First-principles data

| formula | space group | case | theory | remark | result |
|---|---|---|---|---|---|
| BN | F-43m | Ca on B's site | r2SCAN | this charge state isn't settled | calcium Bader net charge at a total defect charge of +2 1.37 e; calcium Bader net charge at a total defect charge of +1 1.35 e |
| Al7BN8 | Cm | Ca on Al's site, an ordered alloy, on the 4b site with 4 N neighbours at a mean 1.90 Å | r2SCAN | this charge state isn't settled | calcium Bader net charge at a total defect charge of +2 1.43 e; calcium Bader net charge at a total defect charge of -1 1.41 e |